First-principles data

compound, symmetry, case, theory, remark, result
PbLi2NAs, No. 123, -, r²SCAN+D3(BJ), -, DOS within ~0.2 eV of EF 0.532 states/eV per atom
Nb2W3, Fmmm, -, GGA-PBEsol, -, DOS within ~0.2 eV of EF 0.513 states/eV per atom
WReS2Se2, No. 156, -, LDA, -, DOS within ~0.2 eV of EF 0.489 states/eV per atom
NiLa2SiSe6, No. 123, at 5 GPa, r²SCAN, -, DOS within ~0.2 eV of EF 0.367 states/eV per atom
NbTiZrN3, No. 44, "+1.6% biaxial strain in the (001) plane, other dimensions held", GGA-PBEsol, -, DOS within ~0.2 eV of EF 0.422 states/eV per atom
NiScO3, No. 146, on the lattice of GaNiO3, GGA-PBE, "doubtful: the cells may be in different spin or electronic states, so their differences needn't come from the stated change", DOS within ~0.2 eV of EF 0.828 states/eV per atom; near-EF spin polarization -3.03 %; largest on-site spin moment 0.797 Bohr magnetons
Sn2Cu2La, No. 129, +3% uniaxial strain along [001], r²SCAN, "doubtful: the k-mesh, or the interpolation on it, may be too coarse", DOS within ~0.2 eV of EF 0.333 states/eV per atom
TaHf2Se6, No. 164, -, optB88-vdW, -, DOS within ~0.2 eV of EF 0.285 states/eV per atom